Simulation summary

* GaNiLa2Si2 in Imm2, no. 44: vdW-DF3-opt1 N(E) within ~0.2 eV of EF 0.681 states/eV per atom
* Sn6Ge14As in Cm, middle pair: r2SCAN meta-GGA N(E) within ~0.4 eV of EF 0.194 states/eV per atom
* (001)-oriented SnInCu2 surface in Pmmn, no. 59, 14.3 Å thick: HSE12s N(E) within ~0.2 eV of EF 0.311 states/eV per atom
* Fe4Te3SeS4 in Cm, no. 8: GGA-PBEsol heat of formation -0.37 eV atom⁻¹
* SnZnCu2O4 in Pmm2, no. 25, Mg atom occupying a Cu lattice site (site 1 of 2), 1/8 substitution: HSE06+D3(BJ) (remark: doubtful: the cells may differ in a second way, such as a distortion that only some of them made, so their differences needn't come from the stated change) N(E) within ~0.4 eV of EF 0.001 states/eV per atom
* Pb3S2Se in P4/mmm, no. 123, Sn atom occupying a Pb lattice site (next to 5 S and 1 Se), 1/12 substitution: HSE06 hybrid DFT (remark: doubtful: the cells may differ in a second way, such as a distortion that only some of them made, so their differences needn't come from the stated change) calculated largest energy gap near the Fermi level 0.754 eV, calculated gap between the highest occupied and lowest unoccupied levels 0.754 eV
* La5Mg6Sr in C2/m, no. 12, neutral Mg-on-La antisite (site 3 of 3), 24-atom simulation cell, with respect to the elemental phases: HSE06 hybrid DFT (remark: doubtful: it includes the strain energy of another functional's geometry) defect formation energy 0.78 eV
* Cu2NiCo in P3m1, no. 156, Ga atom occupying a Ni lattice site (next to 3 Co, 3 Cu and 6 Ni), dopant: Ga, 25%: HSE06 hybrid DFT (remark: doubtful: the cells may be in different spin or electronic states, so their differences needn't come from the stated change) N(E) within ~0.4 eV of EF 0.281 states/eV per atom, spin polarisation in the vicinity of the Fermi level -16.54 %, M_tot per cell 10.64 μB, max. atomic spin moment ms 2.179 μB